Simulation summary

crystal	theory	result
MOF-74(Mg) with Mg occupying 1 out of 6 metal positions and H on the aromatic rings	PBE-D4	PH3 binding energy (BE) 60.3 kJ/mol; mass density 0.897 g/cm³; maximum inscribed sphere diameter 11.8 Å; pore limiting diameter 11 Å
Cd-MOF-74 with Mg substituted at 3 of the six metal sites and F on the linker rings	the DFT code (rVV10)	PH3 binding energy (BE) 83.7 kJ/mol; CO2 binding energy (BE) 52.4 kJ/mol; pore limiting diameter 10 Å
Mg-MOF-74 with Ni substituted at 3 of the six metal sites and Cl on the linker rings	r2SCAN-D4	PH3 binding energy (BE) 101 kJ/mol; CO2 binding energy (BE) 57.6 kJ/mol; maximum inscribed sphere diameter 9.72 Å; pore limiting diameter 8.2 Å
MOF-74(Zn) with Zn occupying 3 out of 6 metal positions and F on the aromatic rings	the DFT code (rVV10)	PH3 binding energy (BE) 86.6 kJ/mol; CO2 binding energy (BE) 42.8 kJ/mol; maximum inscribed sphere diameter 11.4 Å; pore limiting diameter 10 Å
Zn-MOF-74 with Cd substituted at 1 of the six metal sites and N on the linker rings	the DFT code (rVV10)	PH3 binding energy (BE) 77.4 kJ/mol; CO2 binding energy (BE) 43.3 kJ/mol; maximum inscribed sphere diameter 11.1 Å; pore limiting diameter 10 Å
Mg-MOF-74 with Ni substituted at 1 of the six metal sites and F on the linker rings	PBE-D3	PH3 binding energy (BE) 98.7 kJ/mol; CO2 binding energy (BE) 44.2 kJ/mol; maximum inscribed sphere diameter 11.2 Å; pore limiting diameter 9.7 Å
MOF-74(Cd) with Cd occupying 3 out of 6 metal positions and H on the aromatic rings	the DFT code (rVV10)	PH3 binding energy (BE) 69.3 kJ/mol; mass density 1.38 g/cm³; pore limiting diameter 11 Å
Cd MOF-74 with Mg on 2 of six sites and H on its rings	r2SCAN-D4	PH3 binding energy (BE) 80.4 kJ/mol; mass density 1.26 g/cm³; pore limiting diameter 11 Å
Mg-MOF-74 with Cd substituted at 3 of the six metal sites and F on the linker rings	the DFT code (rVV10)	PH3 binding energy (BE) 83.9 kJ/mol; CO2 binding energy (BE) 52.4 kJ/mol; maximum inscribed sphere diameter 11.8 Å; pore limiting diameter 10 Å
Cd MOF-74 with Mg on 3 of six sites and N on its rings	the DFT code (rVV10)	PH3 binding energy (BE) 70.3 kJ/mol; CO2 binding energy (BE) 54.8 kJ/mol; pore limiting diameter 11 Å
Cd MOF-74 with Mg on 3 of six sites and H on its rings	the DFT code (rVV10)	PH3 binding energy (BE) 72.2 kJ/mol; CO2 binding energy (BE) 51.0 kJ/mol; pore limiting diameter 11 Å
Mg MOF-74 with Ni on 1 of six sites and Cl on its rings	PBE-D4	PH3 binding energy (BE) 107 kJ/mol; mass density 1.21 g/cm³; maximum inscribed sphere diameter 9.43 Å; pore limiting diameter 8.0 Å
Zn-MOF-74 with Mg substituted at 1 of the six metal sites and Cl on the linker rings	PBE-D4	PH3 binding energy (BE) 94.7 kJ/mol; CO2 binding energy (BE) 39.6 kJ/mol; maximum inscribed sphere diameter 9.69 Å; pore limiting diameter 8.6 Å
Zn MOF-74 with Cd on 3 of six sites and N on its rings	r2SCAN-D4	PH3 binding energy (BE) 72.3 kJ/mol; mass density 1.39 g/cm³; maximum inscribed sphere diameter 11.6 Å; pore limiting diameter 10 Å
Mg-MOF-74 with Ni substituted at 1 of the six metal sites and H on the linker rings	PBE-D3	PH3 binding energy (BE) 95.2 kJ/mol; mass density 0.942 g/cm³; maximum inscribed sphere diameter 11.5 Å; pore limiting diameter 11 Å
Cd-MOF-74 with Mn substituted at 3 of the six metal sites and F on the linker rings	the DFT code (rVV10)	PH3 binding energy (BE) 75.4 kJ/mol; mass density 1.35 g/cm³; pore limiting diameter 11 Å
Mg-MOF-74 with Mn substituted at 3 of the six metal sites and F on the linker rings	r2SCAN-D4	PH3 binding energy (BE) 65.6 kJ/mol; CO2 binding energy (BE) 54.1 kJ/mol; maximum inscribed sphere diameter 11.5 Å; pore limiting diameter 10 Å